orthorhombic thulium orthoferrite was studied in r2SCAN+U, where its ΔE_f equals -2.9 eV/atom.
tetragonal K10O3I4 (I4/mmm) was studied in r2SCAN+rVV10, where its ΔE_f equals -1.5 eV/atom.
tetragonal SrAg2SeS (I4cm) was studied in r2SCAN+rVV10, where its ΔE_f equals -0.9 eV/atom.
rhombohedral EuBN2 (R-3c) was studied in r²SCAN, where its ΔE_f equals -1.3 eV/atom.
Within r2SCAN+U+rVV10, Sr2CrO3Br (P4/nmm) is found to have a ΔE_f of -2.8 eV/atom.
Zr4PtGa (I422) was studied in r²SCAN, where its ΔE_f equals -0.7 eV/atom.
rhombohedral Ti2V2Mo3 (R-3m) was studied in r²SCAN, where its ΔE_f equals -0.1 eV/atom.
HoErAc2O6 (P21/c) was studied in r²SCAN, where its ΔE_f equals -3.8 eV/atom.